Calculated properties

wurtzite gallium(III) nitride, Ga-site Ge adjacent to Ga-site Li, charge 0, spin 1/2, about Cs symmetry, nucleus: Ga with 4 N at 1.94 to 1.96 Å, 4.36 Å from the atom with the most spin, mean of 2 alike by hybrid DFT (HSE06) -> quadrupole coupling eQVzz/h of ⁶⁹Ga 2.89 MHz, field-gradient asymmetry η 0.58, net spin on the atom (in its Voronoi cell) 0.001 electrons, net p spin on the atom (in its PAW sphere) 0.001 electrons, net d spin on the atom (in its PAW sphere) 0.001 electrons